Calculated properties

intermetallic TaVPd₆ (P4/mmm, #123); r2SCAN meta-GGA; total DOS at the Fermi energy calculated with SOC 0.33 per eV per atom
intermetallic Mg₃In₄Bi₅ (C2/m, #12); r²SCAN+rVV10; total DOS at the Fermi energy calculated with SOC 0.38 per eV per atom
intermetallic NbV₆W₅ (Immm, #71); r2SCAN meta-GGA; total DOS at the Fermi energy calculated with SOC 1.01 per eV per atom; cohesive energy E_c including the spin-orbit interaction 6.05 eV atom⁻¹
intermetallic La₂Pd₃PtGa₄ (P-4m2, #115); r2SCAN meta-GGA; total DOS at the Fermi energy calculated with SOC 0.63 per eV per atom
barium copper osmium oxide (BaCuOsO₅) (C2/c, #15); r²SCAN+U; total DOS at the Fermi energy calculated with SOC 0.34 per eV per atom
intermetallic Y₄Ir₂Zn (R-3m, #166); r2SCAN meta-GGA; total DOS at the Fermi energy calculated with SOC 0.66 per eV per atom; cohesive energy E_c including the spin-orbit interaction 5.06 eV atom⁻¹
Rb₅As₂I₂ (Cmce, #64); r²SCAN+rVV10; total DOS at the Fermi energy calculated with SOC 0.60 per eV per atom
intermetallic Sc₃Hf₂Zn₃ (Immm, #71); r2SCAN meta-GGA; total DOS at the Fermi energy calculated with SOC 0.63 per eV per atom; cohesive energy E_c including the spin-orbit interaction 3.83 eV atom⁻¹